HSE06 hybrid DFT run on CaAg6Pb2 [P4/mmm] finished: calculated band gap = 0.00 eV